Formula; Space group; System; Method; Mean electron mass [electron masses]
HfZrTi2O8; P2; +0.5% uniaxial strain along [010]; PBEsol; 2.11